Computed values

monoclinic Cr2 Nb1 O8 V1 [P2/m] was studied in DFT-PBEsol, where its density equals 5.165 g/cm³, its mean distance to the nearest neighbour equals 1.918 Å, its lattice constant a equals 4.535 Å, its lattice constant b equals 2.949 Å, its lattice constant c equals 9.038 Å and its β of the conventional cell equals 90.72 °. monoclinic Cu1 Pd1 S6 Sn2 [Cm] was studied in rev-vdW-DF2, where its net moment equals 0.1 μB/atom. monoclinic Hf1 S5 Se1 Sn2 [Cm] was studied in rev-vdW-DF2, where its volume equals 23 Å³/atom. hexagonal Ga1 Mg1 Pt1 [P-6m2] was studied in SCAN+rVV10, where its energy of formation equals -0.8 eV/atom. trigonal Au3 Ca2 In2 Pd1 [P3m1] (under 2 GPa) was studied in DFT (LDA), where its density of states within about 0.2 eV of the Fermi level equals 0.459 states/eV per atom. Within DFT-HSE06, monoclinic Rh1 Ta1 [P2₁/m] is found to have a bulk modulus of 251 GPa. monoclinic Ga3 Sb1 Se4 Te2 [Cm] (+0.8% [100] uniaxial strain) was studied in DFT-r2SCAN (remark: doubtful: the differences between the cells may be largely numerical noise or rounding), where its mean electron mass equals 0.57 m_e. Within DFT-r2SCAN, tetragonal Ag1 Cu3 In5 [I-4m2] is found to have an energy of formation of 0.0 eV/atom. Within DFT-r2SCAN, tetragonal Co1 Ni6 Rh1 [P4/mmm] is found to have a net moment of 0.9 μB/atom. Bi3SbSeTe5 [R3m] (+1% biaxial strain in the (0001) plane) was studied in PET-OMat-S+D3(BJ) (machine-learned potential), where its energy relative to the unstrained cell equals 0.978 meV/atom and its mean in-plane stress, positive in tension equals 0.486 GPa. BeAs2 [C2/c] (+0.8% biaxial strain in the (001) plane) was studied in DFT-r2SCAN, where its hole mass (harmonic mean over directions) equals 0.192 m_e, its energy relative to the unstrained cell equals 1.069 meV/atom and its mean in-plane stress, positive in tension equals 1.144 GPa. cubic Co2 Cr1 Sn1 [Fm-3m] was studied in MACE-MPA-0 (machine-learned potential), where its energy of formation equals 0.1 eV/atom.